Computed values

orthorhombic Ag2GeTeS2 [#44] by DFT-r2SCAN → net magnetic moment μ 0.00 μB per atom
monoclinic Au7Zn [#12] by r2SCAN+rVV10 → formation energy -0.06 eV/atom